Simulation summary

compound & space group & system & theory & remark & formation energy [eV] \\
\hline
ordered Si₃.₅Ge₁.₅C₂ & P1 & neutral Liᵢ defect, pure-element reservoirs, 28-atom supercell & r²SCAN+SOC & doubtful: it includes the strain energy of another functional's geometry & 1.01 \\
Y₈CN₃ & R3̄m & neutral V(C) defect, pure-element reservoirs, 48-atom supercell & LDA & doubtful: it includes the strain energy of another functional's geometry & 1.85 \\
ordered In₀.₂₅Al₀.₇₅P₀.₅As₀.₅ & Amm2 & neutral V(As) defect (next to 4 Al), pure-element reservoirs, 32-atom supercell & LDA & doubtful: it includes the strain energy of another functional's geometry & 4.38 \\
Sc₂InN₃ & Pmmm & neutral V(Sc) defect (site 2 of 3), pure-element reservoirs, 48-atom supercell & PET-OMat-S (machine-learned potential) & - & 8.33 \\
MnNiZn₆ & P4/mmm & neutral V(Mn) defect, pure-element reservoirs, 32-atom supercell & SevenNet-0 (machine-learned potential) & - & 0.13 \\
Sr2CaPt7Si2 & C2/m & neutral Sr vacancy, 36-atom cell, from the pure elements & r²SCAN & doubtful & 2.62 \\
TaMo₃Se₆Te₂ & Cm & neutral Te(Mo) defect (site 1 of 3), pure-element reservoirs, 24-atom supercell & rev-vdW-DF2 & doubtful: it includes the strain energy of another functional's geometry & 4.17 \\
TiSiO₄ (titanium orthosilicate) & F4̄3m & neutral V(O) defect, pure-element reservoirs, 24-atom supercell & WC & - & 5.55 \\